Calculated properties

[DD-RSH-CAM] SnZnCu2S4 [I-4, No. 82]: computed E_g^dir = 1.674 eV
[r2SCAN meta-GGA] PbAg2BeTe3Se [P1, No. 1] (remark: without LO-TO splitting): top zone-centre optical mode = 463 1/cm
[rSCAN] Co3GeAl2 [P4/mmm, No. 123]: net spin moment = 0.3 μB/atom
[HSE06 hybrid DFT] W3Si4 [I4/mmm, No. 139], applied [110]–[001] shear of +3.38%: density of states within about 0.2 eV of the Fermi energy = 0.161 states/eV per atom, E_strain = 11.52 meV per atom, shear component of the stress tensor = 7.980 GPa
[DFT (PBEsol)] orthorhombic ZnSiN2 [Pna21], +0.5% biaxial strain in the (001) plane: computed E_g^dir = 3.577 eV
[HSE06 hybrid DFT] ordered CdSe0.5Te0.5 [I-42d, No. 122], at 1.5 gigapascals: computed E_g^dir = 1.498 eV
[r2SCAN meta-GGA] tetragonal zircon VBiO4, (001)-plane biaxial strain: +2.25%: E_strain = 8.007 meV per atom, average in-plane normal stress (+ tensile, − compressive) = 3.746 GPa
[HSE06 hybrid DFT] Na2AgRbSeS [Imm2, No. 44], cell parameters taken from RbKNa2SeS: computed VBM–CBM gap = 1.5 eV